1. Cr-W-Pt-Pd compound CrWPt8Pd2 (space group Fmmm, no. 69): PBEsol electronic DOS in a window of about ±0.4 eV centered on the Fermi energy 1.062 states/eV per atom, near-EF spin polarization 11.63 %, GH 104.3 GPa, VRH-averaged elastic modulus E 277.1 GPa, Γ-point frequency of the computational cell's topmost phonon branch 220.0 1/cm, highest spin magnetic moment among all atomic sites 1.714 μ_B
2. Ta-W compound TaW5 (space group P-1, no. 2): r2SCAN electronic DOS in a window of about ±0.4 eV centered on the Fermi energy 0.351 states/eV per atom
3. Co-Ir-Ni-Cu compound CoIrNi4Cu2 (space group I4/mmm, no. 139): r2SCAN electronic DOS in a window of about ±0.4 eV centered on the Fermi energy 0.813 states/eV per atom, near-EF spin polarization -45.04 %, Γ-point frequency of the computational cell's topmost phonon branch 278.3 1/cm, highest spin magnetic moment among all atomic sites 2.059 μ_B, mixing enthalpy with respect to P4/mmm CoNi2Cu and P4/mmm IrNi2Cu -24.66 meV atom⁻¹
4. Zr4PdPtSi4 (space group C2/m): AM05 electronic DOS in a window of about ±0.4 eV centered on the Fermi energy 0.574 states/eV per atom
5. MgSn2As2 (space group C2/m): HSE12s electronic DOS in a window of about ±0.4 eV centered on the Fermi energy 0.237 states/eV per atom
6. Ta3As5 (tantalum arsenide) (space group Cmcm, no. 63): r2SCAN (remark: doubtful: this method may have relaxed the cell to another structure than the given one) electronic DOS in a window of about ±0.4 eV centered on the Fermi energy 0.491 states/eV per atom
7. Hf-Pd compound HfPd2 (space group Fmmm, no. 69): WC electronic DOS in a window of about ±0.4 eV centered on the Fermi energy 0.538 states/eV per atom
8. nickel digermanide (space group Fm-3m, no. 225): r2SCAN (remark: doubtful) electronic DOS in a window of about ±0.4 eV centered on the Fermi energy 0.306 states/eV per atom
9. In2Sc3P2N3 (space group C2/m): HSE06 electronic DOS in a window of about ±0.4 eV centered on the Fermi energy 0.135 states/eV per atom
10. Ru2CaGeP (space group Fmm2, no. 42): PBEsol electronic DOS in a window of about ±0.4 eV centered on the Fermi energy 0.462 states/eV per atom, Γ-point frequency of the computational cell's topmost phonon branch 386.2 1/cm
11. Mg2Pd3Sb (magnesium palladium antimonide) (space group C2/m, no. 12): r2SCAN electronic DOS in a window of about ±0.4 eV centered on the Fermi energy 0.328 states/eV per atom
12. AlB2-type BaGa2 (space group P6/mmm): vdW-DF3-opt2 electronic DOS in a window of about ±0.4 eV centered on the Fermi energy 0.630 states/eV per atom
13. PtZrHfTe4S2 (space group Cm, no. 8): LAK electronic DOS in a window of about ±0.4 eV centered on the Fermi energy 0.311 states/eV per atom
14. YbAgRuSi2 (space group F222): optB88-vdW electronic DOS in a window of about ±0.4 eV centered on the Fermi energy 0.549 states/eV per atom
15. Zn2NiCoZr2Sc2 (space group I4mm, no. 107): LDA+SOC electronic DOS in a window of about ±0.4 eV centered on the Fermi energy 0.844 states/eV per atom
16. Y6CrIn2N3 (space group C2/m): AM05 electronic DOS in a window of about ±0.4 eV centered on the Fermi energy 0.611 states/eV per atom, near-EF spin polarization 8.46 %, highest spin magnetic moment among all atomic sites 3.768 μ_B
17. Hf-Ru-Al compound HfRu2Al (space group R-3m, no. 166): AM05 electronic DOS in a window of about ±0.4 eV centered on the Fermi energy 0.823 states/eV per atom
18. TaMo5 (space group P2/m): r2SCAN electronic DOS in a window of about ±0.4 eV centered on the Fermi energy 0.493 states/eV per atom, Γ-point frequency of the computational cell's topmost phonon branch 276.6 1/cm
19. VTi5CN5 (space group P3m1, no. 156): PBEsol electronic DOS in a window of about ±0.4 eV centered on the Fermi energy 0.430 states/eV per atom, GH 202.9 GPa, VRH-averaged elastic modulus E 497.0 GPa, elastic stiffness constant C11 559.3 GPa, elastic stiffness constant C12 162.9 GPa, elastic stiffness constant C13 180.8 GPa
20. HfTi2N2 (hafnium titanium nitride) (space group C2/m, no. 12): r2SCAN+SOC electronic DOS in a window of about ±0.4 eV centered on the Fermi energy 0.380 states/eV per atom
21. SrNiAuZn2 (space group Cmcm): r2SCAN+rVV10 electronic DOS in a window of about ±0.4 eV centered on the Fermi energy 0.496 states/eV per atom
22. Ca2Pd2CoNiP4 (space group C222): rVV10 electronic DOS in a window of about ±0.4 eV centered on the Fermi energy 0.540 states/eV per atom, near-EF spin polarization -14.73 %, highest spin magnetic moment among all atomic sites 0.864 μ_B
23. La-Au-Zn-Cd compound La2Au4Zn3Cd (space group C222, no. 21): PBEsol electronic DOS in a window of about ±0.4 eV centered on the Fermi energy 0.523 states/eV per atom, Γ-point frequency of the computational cell's topmost phonon branch 172.8 1/cm, mixing enthalpy with respect to I4/mmm LaAu2Zn2 and I4/mmm LaAu2Cd2 7.628 meV atom⁻¹
24. Fe-Co-In-Sn compound Fe8Co2InSn (space group I4/mmm, no. 139): HSEsol electronic DOS in a window of about ±0.4 eV centered on the Fermi energy 0.401 states/eV per atom, near-EF spin polarization -40.16 %, highest spin magnetic moment among all atomic sites 3.158 μ_B